Computed values

formula  symmetry  system  method  result
Fe8Co2Si  C2/m  (100) surface, 6.9 Å film  HISS  calculated VBM–CBM gap 0.00 eV
NaIrS2 (10-10)  P-3m1, trigonal  9.4 Å film  SCAN  ionisation energy 4.66 eV